Computed values

[rSCAN] Au3S3SeTa (space group No. 160) (remark: doubtful: it includes the strain energy of another functional's geometry): formation energy per atom = -0.40 eV per atom
[MS-B86bl] Al2CuNi3 (space group No. 123) (remark: doubtful: it includes the strain energy of another functional's geometry): formation energy per atom = -0.47 eV per atom
[r2SCAN] Ru5Ta (space group No. 189): formation energy per atom = -0.10 eV per atom
[r2SCAN] Fe2Ir (space group No. 63) (remark: not the ground state; doubtful: it includes the strain energy of another functional's geometry): formation energy per atom = 0.27 eV per atom
[HSE06] Co3Pd2 (space group P3m1): formation energy per atom = -0.19 eV per atom
[MACE-MPA-0 (machine-learned potential)] AuLa2Ni2 (space group No. 65): formation energy per atom = -0.55 eV per atom
[r2SCAN] AgO2Ra2ReS4 (space group No. 139): formation energy per atom = -1.36 eV per atom
[HSE06] AgMgSc4Zn2 (space group No. 166) (remark: doubtful: it includes the strain energy of another functional's geometry): formation energy per atom = -0.28 eV per atom
[HSE06] GaIn3O8Sr2 (space group No. 166): formation energy per atom = -2.00 eV per atom
[rMS-RPBEl] As2STi5 (space group No. 55) (remark: doubtful: it includes the strain energy of another functional's geometry): formation energy per atom = -0.98 eV per atom
[PBEsol] La4SnPbGe4 (space group P4/m): formation energy per atom = -0.82 eV per atom
[rev-vdW-DF2] Hf2NbTe2 (space group I4/mmm): formation energy per atom = -0.59 eV per atom
[r2SCAN] I5In4Tl (space group No. 71): formation energy per atom = -0.67 eV per atom
[PET-OMAD-S (machine-learned potential)] NbSeSi (space group No. 129), 2D slab, 1-layer (remark: doubtful: it includes the strain energy of another functional's geometry): formation energy per atom = -0.77 eV per atom
[RPA@r²SCAN] CuNbO3 (space group No. 148): formation energy per atom = -2.00 eV per atom
[r²SCAN+SOC] Pd5Sc4Y (space group No. 123) (remark: doubtful: it includes the strain energy of another functional's geometry): formation energy per atom = -0.91 eV per atom
[rVV10] Ta2NbMoTe8 (space group Imm2): formation energy per atom = -0.25 eV per atom
[PBEsol] Ru5V3 (space group No. 55): formation energy per atom = -0.22 eV per atom
[LDA] GeMnS4 (space group No. 12), 2D slab, 1-layer (remark: doubtful: it includes the strain energy of another functional's geometry): formation energy per atom = -0.43 eV per atom
[PET-MAD-S 1.6 (machine-learned potential)] Ba6MgSr2 (space group No. 8): formation energy per atom = 0.02 eV per atom
[AM05] Ti2Ge (space group P-62m) (remark: doubtful: it includes the strain energy of another functional's geometry): formation energy per atom = -0.68 eV per atom
[MACE-MPA-0 (machine-learned potential)] Mg4PbSe5 (space group No. 44): formation energy per atom = -1.07 eV per atom
[PBEsol] wolframite-type MgMoO4 (space group P2/c): formation energy per atom = -2.39 eV per atom; vs experimental value: MgMoO4 (C2/m): formation enthalpy -329.9 kcal/mol (298 K)
[SevenNet-l3i5+D3(BJ) (machine-learned potential)] HfO10Sc4Ti (space group No. 38): formation energy per atom = -3.51 eV per atom